When the 11 non-hydroxyl O atoms (those within 4 Å of the defect) at interstitial H (charge -1; as a hydroxyl; nearest metals Ga at 2.4 Å, In at 2.4 Å, In at 2.5 Å, In at 2.7 Å and In at 3.5 Å) in a-InGaO (In:Ga = 3:1) is calculated with DFT-r2SCAN (remark: not checked against measurements; a learned potential made the glass; metals trap two of the electrons, and in HSE06 such forms are almost never as stable as charge +1; includes a lasting rearrangement of the glass; without the cell's charged background, about 0.2 eV higher per unit of positive charge), the mean O 1s ΔBE (initial state, same atoms, defective minus defect-free) is -0.15 eV.

We ran ωB97X-D3(BJ) on gaseous In(NH2)(NHtBu)2⁺ (doublet, cation of: amidobis(tert-butylamido)indium) and found that its shortest center-to-ligand In-N distance is 1.966 Å, its longest In–N distance from the central atom to a ligand is 2.242 Å, its narrowest N–In–N angle is 102 ° and its maximum N-In-N angle is 152 °.

We ran r2SCAN+rVV10//rev-vdW-DF2 on SiH3N(CH3)2 adsorbed on Ru/Si-terminated CsCl-type RuSi(110) precovered with 4.1 N(CH3)2 per nm² (0.97 nm² cell) (remark: the same calculation in rev-vdW-DF2 missed its lab check on clean surfaces; the surface itself rearranges; the layer rearranges into a higher form than its reference, and a lower one may exist; a pose with a barely broken bond is lower; an adsorbed state may be short-lived; it may split as it lands) and found that its adsorption energy penalty vs. the clean surface (positive = weaker binding) is 1.23 eV.

When the reaction Al(CH3CH(CH2)CH3)3* → Al(CH3CH(CH2)CH3)2* + CH3CH(CH2)CH3* on Al/Sc-terminated Al3Sc(111) precovered with 2.0 acac per nm² (2.03 nm² cell, acac: acetylacetonate) is calculated with r2SCAN+rVV10//rev-vdW-DF2 (remark: the same calculation in rev-vdW-DF2 missed its lab check on clean surfaces' barriers; the layer rearranges into a higher form than its reference, and a lower one may exist; it binds differently on the clean surface), the transition-state energy relative to that on the clean surface, both referenced to the gas phase is 0.84 eV.

We ran DFT-r2SCAN on diffusion of Pd along the Cu(111)–Ru(0001) coincidence boundary (13:12 lattice match, 16.1° rotation, strains of -2.7% and -2.7% in Ru) (remark: this method missed its lab check; an idealized interface) and found that its total activation energy for diffusion along [-101] is 1.66 eV, its total activation energy for diffusion along [1-21] is 1.66 eV, its activation energy in the easiest direction minus the bulk value is -0.41 eV and its activation enthalpy of s·δ·D_gb relative to volume diffusion, lowest-energy direction is -0.39 eV.

When an interstitial carbon atom paired with a substitutional phosphorus atom on the ruthenium site in Ru (ruthenium metal) (P63/mmc) (3.48 Å pair in a 96-site cell, 3 host atoms common to both first shells, C–Ru coordination number 6) is calculated with DFT-r2SCAN (remark: not checked against measurements; the interaction reaches far, so further shells and periodic images may matter), the pair binding energy (positive when binding is favorable) is 0.089 eV.

When the reaction Al(C2H5)3Cl* + Cu* → Al(C2H5)2Cl* + Cu(C2H5)* on Al/Cu-terminated η2-CuAl(001) (axes b < c < a) is calculated with harmonic transition-state theory on RPBE//rev-vdW-DF2 (remark: the saddle is only one stage's, and another may be higher; DFT didn't follow the whole path), the 200 °C forward rate constant per site at unit coverages, log10(k/s⁻¹) is 7.5, the 300 °C forward rate constant per site at unit coverages, log10(k/s⁻¹) is 8.5, the 400 °C forward rate constant per site at unit coverages, log10(k/s⁻¹) is 9.2 and the log10 of the reverse rate coefficient in s⁻¹ per surface site at 300 °C, for unit coverages of the reacting species is 2.3.

We ran rev-vdW-DF2 on solid Ce(C13H32N3Si2)(hmds)2 (C13H32N3Si2 has SMILES CC(C)N=C([N-]C(C)C)N([Si](C)(C)C)[Si](C)(C)C) (molecular crystal, space group P21/c, 4 formula units per primitive cell) and found that its crystal density is 1.240 g cm⁻³ and its unique-axis cell parameter is 17.746 Å.

We ran DFT-r2SCAN on SrF2 (strontium fluoride) (Fm-3m) (CaF2-type, under uniaxial tensile stress along [110]) (remark: past the first instability in r2SCAN) and found that its transverse strain ε_[001] under an applied tensile strain of 15% is -2.0 %, its transverse strain ε_[001] under an applied tensile strain of 17.5% is -2.1 %, its transverse strain ε_[001] under an applied tensile strain of 20% is -2.1 %, its transverse strain ε_[001] under an applied tensile strain of 22.5% is -2.1 %, its transverse strain ε_[001] under an applied tensile strain of 25% is -2.0 % and its transverse strain ε_[001] under an applied tensile strain of 27.5% is -1.9 %.

We ran r2SCAN+rVV10 on the band of the O-H stretch of hydrogen-bonded OH bonded to two Hf (the higher in wavenumber of 2 such; one mode per cell) at the reacting site after the step O-HfCl3* + H2O → O-HfCl2(OH)* + HCl (earlier: HfCl4 binds at O-H and loses Cl as HCl) on a-HfO2 (6.7 OH/nm²) (cell covering 1.2 square nanometres) (remark: not checked against measurements; one small patch, and a learned potential made the glass; the product may have lower forms) and found that its infrared intensity I_⊥ (per cell, field perpendicular to the surface plane) is 27 km/mol.

When the ligand transfer F* + AlCl(CH3)2 → Cl* + AlF(CH3)2, which hands Cl to a top Sn atom (originally bonded to 6 F) on SnF4(001) (simulation cell with a 1.65 nm² cross-section parallel to the surface) is calculated with rev-vdW-DF2//r2SCAN+rVV10 (remark: r2SCAN+rVV10 missed its lab check on barriers; a higher saddle may lie on the way), the activation barrier relative to the adsorbed state is 0.34 eV, the transition state energy with respect to the separated reactants is -1.26 eV, the reverse barrier from the adsorbed products is 0.31 eV and the overall activation barrier including product desorption (maximum energy increase from any state to a subsequent one) is 1.02 eV.

We ran BEEF-vdW on rescaled rev-vdW-DF2 geometries on subsurface interstitial S under the Rh(110) surface (1.6 S atoms/nm², most stable site 2.15 to 4.3 Å deep) (remark: the same calculation in rev-vdW-DF2 missed its lab check on pure metals; metastable, as a structure with a displaced host atom lies lower) and found that its S absorption energy relative to H2S(g) − H2(g) (negative if exothermic) is 1.98 eV and its ΔE vs. S(ads) is 4.08 eV.

When the etch step ClF(g) → Cl (on the site's neighbour Si and a further Si) + F (on the site's own Si), with the surface's Si-Si parted, and Si-Cl formed (the first reaction of ClF near the Si-Si dimer bond of (*Si)2(*SiCl)SiCl) on (100) silicon with a 2×1 dimer reconstruction and every dimer atom singly Cl-terminated (computational cell spanning 1.18 nm² in the surface plane) is calculated with RPBE//r2SCAN+rVV10 (remark: r2SCAN+rVV10 missed its lab check on barriers; a ligand bridges two atoms, which the equation doesn't show; a state is metallic, and so sensitive to the k-mesh; another bond may react more easily), the back-reaction barrier is 2.43 eV.

We ran DFT (LDA) on perovskite BaTiO3 with 1 Sc for Ti and 1 F for O in 8 formula units (lowest arrangement found, stress-free, space group Cm, pseudocubic axes a ≤ b ≤ c) (remark: the same calculation in PBEsol on the r2SCAN+rVV10 structure missed its lab check) and found that its optical relative permittivity parallel to a is 5.95, its bb component of the electronic dielectric tensor is 5.95 and its high-frequency dielectric constant along c is 5.56.

We ran DFT-r2SCAN on an O atom (bonded to 1 In and 2 Ga at 1.84 to 2.10 Å) in a-InGaO (In:Ga = 1:5) (sample 5, generated by quenching, no defect introduced) (remark: such values missed their lab check; a learned potential made the glass) and found that its C_Q (e²qQ/h) of ¹⁷O is 5.48 MHz and its EFG asymmetry parameter η is 0.52.

We ran r2SCAN+rVV10 on a surface Ge atom (bonded to 3 Ge, and to Si of the adsorbate; 0.4 Å below the adsorbate-free surface's top heavy atom) beside intact adsorbed Si2Cl6 on clean Ge(100)-p(2×2) surface with asymmetric dimers (at a coverage of 0.78/nm²) (remark: at best metastable, as a reacted form is lower) and found that its minimum bond distance r_min(Ge–Ge) is 2.45 Å, its upper end of the Ge–Ge bond-length range is 2.51 Å and its surface–adsorbate Ge–Si bond length is 2.42 Å.

When O at a substitutional site in cubic diamond (carbon) (spin magnetic moments of 1 and 0 μB in charge states +1 and 0, respectively) is calculated with DD-r2SCAN (remark: the spin is unsure; may be a broken-symmetry spin state; such values missed their lab check), the emission linewidth at 0 K for hole capture by the 0 charge state is 0.18 eV.

We ran r2SCAN+rVV10 on a regular Al-O bond near the interface of Al2O3 on cation-terminated In0.5Ga0.5As(001) (1.3 Å into the amorphous Al2O3 from interface 1, the upper cation-terminated (001) face of In0.5Ga0.5As against Al2O3, total charge 0, reaction: among the atoms of Al-O + HCl, a step that breaks In-Cl, O-Al, Al-O and O-H and forms As-In, O-H, Al-O and Al-Cl) (remark: one path at one site in one model; an end point may not be fully relaxed; the path dips below its end; not checked against measurements) and found that its reaction energy, ΔE is 1.62 eV.

When Ag migration by the vacancy mechanism in NbSi2 (P6222) (on Nb's site, paired with a vacancy of Nb) is calculated with optB86b-vdW on r2SCAN geometries (remark: the same calculation in r2SCAN missed its lab check; an upper bound), the diffusion activation energy at constant vacancy concentration is 4.45 eV.

When the gas-phase ion-pair formation e⁻ + CoCp(CO)(OH2) → CoCp(OH2)⁻ (rearranged) + CO⁺ + e⁻ is calculated with ωB97M-V//ωB97X-D3(BJ) (remark: not checked against measurements; a ground state's spin is unsure), the 0 K thermochemical threshold energy is 14.10 eV.

When a substrate-free layer, 0.33 nm thick, parallel to the (101) plane of Pt2Si (diplatinum silicide) (I4/mmm) (atomic layers: 3, termination: Pt on Si (both surfaces), as-cut outer layer spacing: 0.82 Å) is calculated with PBEsol on rescaled r2SCAN geometries (remark: this method missed its lab check on elements' work functions), the electron work function is 5.35 eV.

When the reaction AsH3(g) + CH3* → AsH2* + CH4(g) (exchange with a surface group; the molecule's H atom bonds to the surface group's C atom, and the rest of the molecule stays on the surface) at a surface In atom on InP(111)A-2×2, otherwise clean (H on an adjacent P, 1.80 nm² surface cell) is calculated with ωB97M-V//r2SCAN+rVV10 (remark: not checked against measurements), the activation barrier relative to the adsorbed state is 1.06 eV, the E_TS relative to separated reactants is 0.58 eV and the reverse barrier from the adsorbed products is 1.89 eV.

When one Re atom on free-standing monolayer 1H-NbS2 with one S vacancy in the upper face is calculated with rev-vdW-DF2 (remark: the same calculation in r2SCAN+rVV10 missed its lab check), the binding energy at the most stable site, relative to the free atom (positive = bound) is 5.93 eV, the relative energy of the permeation transition state (reference: isolated atom) is -4.18 eV, the energy change on moving one Re atom from the bulk to its most stable site is 2.15 eV, the ΔE_TS for passing through the sheet (ref. bulk Re) is 3.90 eV, the energy at the most stable site relative to an adatom on the pristine sheet is 0.78 eV and the transition-state energy for passing through the sheet, relative to an adatom on the pristine sheet is 2.53 eV.

We ran DD-PBE0 on HSE06 geometries on Ge on Y's site next to N on O's site in cubic Y2O3 (Ia-3) (charge -1, spin 1/2, on the Y site with 6 O at a mean 2.28 Å, about C1 symmetry) (remark: this charge is never the stable one) and found that its N↑ − N↓ summed over all Ge atoms is 0.47 electrons, its N↑ − N↓ summed over all N atoms is 0.16 electrons, its N↑ − N↓ summed over all O atoms is 0.33 electrons and its N↑ − N↓ summed over all Y atoms is 0.04 electrons.

When the gas-phase dissociative electron attachment e⁻ + MnCp(CO)(PF3) → Mn(CO)(PF3) + Cp⁻ is calculated with PBE0-D3(BJ)//ωB97X-D3(BJ) (remark: not checked against measurements; a ground state's spin is unsure), the 0 K thermochemical threshold energy is 1.87 eV.

When γ-InSe (R3m) with As on 2% of the Se sites (3.4×10²⁰ cm⁻³) (bulk layered crystal, periodic array of neutral dopants, site beside 3 In (in its layer's lower half, along z), at the undoped r2SCAN+rVV10 lattice, site symmetry 3m, no spin-orbit coupling) is calculated with LAK on r2SCAN+rVV10 geometries (remark: the same calculation in HSE06 missed its lab check; another form is close in energy, and other methods may prefer it; the mass is rough, as the band is strongly mixed), the hole effective mass from the plasma frequency is 0.520 m₀ and the Drude plasma frequency is 0.949 eV.

We ran rev-vdW-DF2 on an adatom of vanadium on free-standing monolayer 2H-WS2 (remark: such values missed their lab check) and found that its double donor level (2+/1+) above E_v is -0.63 eV, its double donor level (2+/1+) below E_c is 2.49 eV, its ε(+2/+1) − E_vac is -6.56 eV, its donor level (1+/0) above E_v is 0.67 eV, its donor level (1+/0) below E_c is 1.19 eV and its ε(+1/0) − E_vac is -5.26 eV.

We ran HSE06 at r2SCAN's lattice on a complex of a vacancy on the O sublattice and an Al substitutional on Si in sinoite (disilicon dinitride oxide) (charge -1, C1 symmetry, local vibrational mode: the highest of 2, mostly of atoms other than the defect's Al, in a phonon gap) (remark: its lab check passed, but had no case like this) and found that its ν_harm is 870 cm-1.

When a Zn atom (bonded to 4 O; to 5 O without the defect; 3.19 Å from the defect) at an O vacancy (charge 0; the missing O was bonded to 1 In and 3 Zn; nearest metals Zn at 1.7 Å, In at 1.8 Å, Zn at 2.1 Å, Zn at 2.2 Å and Zn at 3.2 Å) in amorphous In-Zn oxide (In:Zn = 1:5) is calculated with HSE06 on r2SCAN geometries (remark: such values missed their lab check; a learned potential made the glass; includes a lasting rearrangement of the glass), the electric quadrupole interaction constant C_Q(⁶⁷Zn) is 47.4 MHz.

We ran r2SCAN on HSE06 geometries on Hf on Al's site next to La on Al's site in α-Al2O3 (R-3c) (charge 0, spin 1/2, about C3 symmetry, nucleus: O with 3 Al at 1.84 to 1.98 Å and 1 Hf at 2.06 Å, 2.06 Å from the atom with the most spin, mean of 3 alike) and found that its ¹⁷O nuclear quadrupole coupling e²Qq/h is 2.51 MHz and its Voronoi spin population of the atom is 0.031 electrons.

When Co/Si-terminated CoSi2(110) with adsorbed C2H2 is calculated with detailed balance with unit sticking on optB88-vdW//rev-vdW-DF2 (remark: the same calculation in rev-vdW-DF2 missed its lab check on binding energies), the desorption rate constant at 200 °C, log10(k/s⁻¹) is -9.1, the desorption rate constant at 300 °C, log10(k/s⁻¹) is -4.5 and the desorption rate constant at 400 °C, log10(k/s⁻¹) is -1.3.

When the cobalt palladium tantalum selenide Co2PdTa4Se12 (C2/m) (crystal structure from r2SCAN, cell edges b, a, c in order of increasing length) is calculated with r2SCAN+SOC + Boltzmann transport with a constant mean free path (remark: the same calculation in r2SCAN missed its lab check; without dispersion, so weakly bound layers or chains may lie too far apart; its Fermi surface is small, so slight doping could change this greatly; may not be converged; so anisotropic that a polycrystal's value can lie far from the mean; numerically unsure, as it hardly conducts in one direction), the ordinary R_H at 295 K (low-field limit, directional average, negative if electron-like) is -99.5 ×10⁻¹⁰ m³/C.